Computed values

Within RPBE, an ordered alloy with Be on 1 of 16 Ge sites in Ge (Fd-3m) (neutral Ge15Be cell of symmetry F-43m, in shear on (111) along [11-2], other stresses relaxed) (remark: not checked against measurements; earlier instabilities weren't tested) is found to have an ideal shear strength τ<sub>max</sub> (first peak of true stress vs. strain) of 5.00 GPa, an engineering shear strain γ<sub>m</sub> corresponding to the stress maximum of 31.5 % and a change in ideal shear strength relative to the pure host of 1.1 %.